Q: What does the RPA on a reaction (on r²SCAN's orbitals) give for PdF4 (space group Fdd2) (reaction: release_F2)?
A: The RPA F2 release energy is 1.50 eV per molecule.